DFT results

When a surface Ta atom (bonded to 5 N, and to S of the adsorbate; 0.7 Å below the adsorbate-free surface's top heavy atom) beside intact adsorbed thiophene on TaN(100) (cubic, clean, distorted) (coverage 0.65 per nm²) is calculated with RPBE ΔSCF on r²SCAN+rVV10 geometries (remark: its lab check passed, but had no case like this; the thin slab distorts; the surface is metastable, as it has a lower form; the slab is probably too thin, so it may be 0.4 eV off), the core-level Ta 4f7/2 binding-energy shift (relative to the substrate's own line) is -0.17 eV.